{"compound": "ordered Sc₀.₇₅Al₀.₁₂₅In₀.₁₂₅N", "space_group": "Pm, #6", "method": "PBE", "remark": "doubtful", "m_e* [m₀]": 0.35}
{"compound": "InGaAl5PAs6", "space_group": "Cm", "method": "PBEsol", "m_e* [m₀]": 0.08}